Computed values

crystal & case & functional & remark & isotropic part of the ¹¹⁵In hyperfine tensor [MHz] & smallest-magnitude principal value of the ¹¹⁵In hyperfine tensor [MHz] & principal ¹¹⁵In hyperfine coupling constant of intermediate magnitude [MHz] & largest-magnitude principal value of the ¹¹⁵In hyperfine tensor [MHz] \\
\hline
melt-quenched amorphous InGaZnO4 (quench rate 270 K/ps) & In atom (neighbours O at 2.05, 2.05, 2.13, 2.33 and 2.34 Å; nearest metal Zn at 2.91 Å; 7.47 Å from the defect) at an O vacancy holding one H (charge 0; as H on metal; the missing O was bonded to 1 In, 1 Ga and 1 Zn; nearest metals Zn at 1.4 Å, Ga at 2.0 Å, In at 3.0 Å, In at 3.2 Å and Ga at 3.3 Å) & LAK on r²SCAN geometries & not checked against measurements; a learned potential made the glass; it may ionize in a larger cell; the isotropic part lacks core polarization; this form is never the stable one in HSE06 & 103 & 101 & 101 & 108 \\
non-crystalline In–Ga–Zn oxide with [In]:[Ga]:[Zn] = 2:1:1 & In atom (neighbours O at 2.07, 2.08, 2.12 and 2.25 Å; nearest metal Ga at 2.96 Å; 2.14 Å from the defect) with the most spin in its sphere at an O vacancy (charge +1; the missing O was bonded to 2 In and 1 Ga; nearest metals Ga at 1.8 Å, In at 2.1 Å, In at 2.4 Å, In at 2.8 Å and Ga at 3.4 Å) & LAK on r²SCAN geometries & not checked against measurements; a learned potential made the glass; the isotropic part lacks core polarization; this form is never the stable one in HSE06 & 1925 & 1847 & 1851 & 2076 \\
non-crystalline In–Ga–Zn oxide with [In]:[Ga]:[Zn] = 1:1:2 & In atom (neighbours O at 2.09, 2.12, 2.20, 2.28 and 2.40 Å; nearest metal Zn at 3.21 Å; 2.24 Å from the defect) at an O vacancy (charge +1; the missing O was bonded to 2 In and 1 Ga; nearest metals Ga at 1.8 Å, In at 2.2 Å, In at 2.2 Å, Ga at 3.3 Å and Ga at 3.5 Å) & DFT-r2SCAN & not checked against measurements; a learned potential made the glass; it may ionize in a larger cell; this method's Ga and In couplings were 30 to 70% too small in two measured radicals; the isotropic part lacks core polarization; this form is never the stable one in HSE06 & 887 & 858 & 863 & 942 \\
non-crystalline In-Zn oxide of metal composition In:Zn = 2:1 & In atom (neighbours O at 2.06, 2.07, 2.10, 2.10 and 2.33 Å; H at 2.29 Å; nearest metal Zn at 3.19 Å; 2.17 Å from the defect) at an O vacancy holding two H (charge +1; as two H on metals; the missing O was bonded to 3 In and 1 Zn; nearest metals In at 2.2 Å, In at 2.2 Å, In at 2.5 Å, Zn at 2.6 Å and In at 3.3 Å) & LAK on r²SCAN geometries & a learned potential made the glass; the structure isn't a minimum in HSE06; the isotropic part lacks core polarization; this form is never the stable one in HSE06 & -81.0 & -71.0 & -86.0 & -87.0 \\
amorphous In2O3 & In atom (neighbours O at 2.04, 2.09 and 2.19 Å; nearest metal In at 3.19 Å; 2.46 Å from the defect) with the most spin in its sphere at an O vacancy holding one H (charge 0; as H on metal; the missing O was bonded to 3 In; nearest metals In at 2.1 Å, In at 2.5 Å, In at 2.5 Å, In at 3.3 Å and In at 3.6 Å) & HSE06 on r²SCAN geometries & not checked against measurements; a learned potential made the glass; it may ionize in a larger cell; this method's Ga and In couplings were 30 to 70% too small in two measured radicals; the isotropic part lacks core polarization; this form is never the stable one in HSE06 & 5274 & 5172 & 5175 & 5476 \\
amorphous In-Ga-Zn oxide (In:Ga:Zn = 1:4:1) & In atom (neighbours O at 2.15, 2.17, 2.18, 2.19 and 2.20 Å; nearest metal Ga at 3.06 Å; 4.1 Å from the defect) at an O vacancy (charge +1; the missing O was bonded to 1 In and 2 Ga; nearest metals In at 1.6 Å, Ga at 2.6 Å, Ga at 3.1 Å, Zn at 3.3 Å and Ga at 3.4 Å) & HSE06 on r²SCAN geometries & not checked against measurements; a learned potential made the glass; this method's Ga and In couplings were 30 to 70% too small in two measured radicals; the isotropic part lacks core polarization; this form is never the stable one in HSE06 & 109 & 108 & 109 & 110 \\
non-crystalline In-Ga oxide of metal composition In:Ga = 1:2 & In atom (neighbours O at 2.10, 2.11, 2.13, 2.26, 2.31 and 2.34 Å; nearest metal Ga at 3.09 Å; 4.88 Å from the defect) at an O vacancy (charge +1; the missing O was bonded to 3 Ga; nearest metals Ga at 1.9 Å, Ga at 2.0 Å, Ga at 2.5 Å, In at 3.2 Å and Ga at 3.3 Å) & LAK on r²SCAN geometries & not checked against measurements; a learned potential made the glass; it may ionize in a larger cell; the isotropic part lacks core polarization; this form is never the stable one in HSE06 & 84.0 & 83.0 & 83.0 & 87.0 \\
amorphous In-Ga-Zn oxide (In:Ga:Zn = 1:3:2) & In atom (neighbours O at 2.10, 2.10, 2.10, 2.15 and 2.27 Å; nearest metal Ga at 2.98 Å; 4.73 Å from the defect) at an O vacancy (charge +1; the missing O was bonded to 1 In and 2 Ga; nearest metals In at 2.1 Å, Ga at 2.1 Å, Ga at 2.8 Å, Ga at 3.2 Å and Ga at 3.3 Å) & LAK on r²SCAN geometries & not checked against measurements; a learned potential made the glass; it may ionize in a larger cell; the isotropic part lacks core polarization; this form is never the stable one in HSE06 & 254 & 250 & 251 & 262 \\
non-crystalline In–Ga–Zn oxide with [In]:[Ga]:[Zn] = 2:1:3 & In atom (neighbours O at 2.08, 2.12, 2.19, 2.29 and 2.40 Å; nearest metal Zn at 3.35 Å; 4.86 Å from the defect) at an O vacancy (charge +1; the missing O was bonded to 1 Ga and 3 Zn; nearest metals Ga at 1.8 Å, Zn at 1.9 Å, Zn at 2.4 Å, Zn at 2.4 Å and Zn at 3.3 Å) & DFT-r2SCAN & not checked against measurements; a learned potential made the glass; it may ionize in a larger cell; this method's Ga and In couplings were 30 to 70% too small in two measured radicals; the isotropic part lacks core polarization; this form is never the stable one in HSE06 & 103 & 100 & 100 & 108 \\
non-crystalline In-Zn oxide of metal composition In:Zn = 1:2 & In atom (neighbours O at 2.07, 2.12, 2.17 and 2.17 Å; nearest metal Zn at 3.09 Å; 1.96 Å from the defect) at an O vacancy (charge +1; the missing O was bonded to 4 In; nearest metals In at 1.9 Å, In at 2.0 Å, In at 2.5 Å, Zn at 2.9 Å and In at 3.0 Å) & LAK on r²SCAN geometries & not checked against measurements; a learned potential made the glass; it may ionize in a larger cell; the isotropic part lacks core polarization; this form is never the stable one in HSE06 & 656 & 624 & 629 & 714 \\
amorphous In-Ga-Zn oxide (In:Ga:Zn = 4:2:3) & In atom (neighbours O at 2.04, 2.05, 2.07 and 2.08 Å; nearest metal Ga at 3.27 Å; 4.55 Å from the defect) at an O vacancy (charge +1; the missing O was bonded to 1 In, 1 Ga and 2 Zn; nearest metals Ga at 1.7 Å, Zn at 2.1 Å, Zn at 2.2 Å, In at 2.4 Å and Zn at 3.5 Å) & DFT-r2SCAN & not checked against measurements; a learned potential made the glass; this method's Ga and In couplings were 30 to 70% too small in two measured radicals; the isotropic part lacks core polarization; this form is never the stable one in HSE06 & 104 & 101 & 102 & 110 \\
non-crystalline In–Ga–Zn oxide with [In]:[Ga]:[Zn] = 2:1:2 & In atom (neighbours O at 2.05, 2.07, 2.16 and 2.23 Å; nearest metal Zn at 2.98 Å; 2.13 Å from the defect) with the most spin in its sphere at an O vacancy (charge +1; the missing O was bonded to 1 In, 1 Ga and 1 Zn; nearest metals In at 2.1 Å, Zn at 2.2 Å, Ga at 2.5 Å, Zn at 3.4 Å and Zn at 3.5 Å) & LAK on r²SCAN geometries & not checked against measurements; a learned potential made the glass; it may ionize in a larger cell; the isotropic part lacks core polarization; this form is never the stable one in HSE06 & 2941 & 2855 & 2859 & 3109 \\